DFT results

DFT (r2SCAN) predicts that ordered Sc0.6Ga0.4N (I-4m2, tetragonal) (-2.4% biaxial strain parallel to (001)) has an electron effective mass of 0.90 m_e. HSE06+D3 predicts that C4H6Cl10Ge4 (P-1, triclinic) (uniaxially strained by -1% along [010]) has a computed bandgap energy of 5.3 eV.